First-principles data

Calculations on ZnAl2Se2S2 (#5) with r2SCAN+rVV10 yield a hydrogenic donor ionization energy ED of 91.2 meV, an effective donor Bohr radius aD of 9.9 angstrom and a static dielectric constant for point-charge screening of 7.9.
Calculations on Ti6SiC4 (P63/mmc) with r²SCAN yield a bulk modulus K of 180 GPa.
With r²SCAN, we obtain for a (112)-oriented VFe2B4 surface (#71) a WF of 4.81 eV.
Calculations on a (311)-oriented Mn5Fe5Ga2 surface (#12) with r²SCAN yield a WF of 4.59 eV.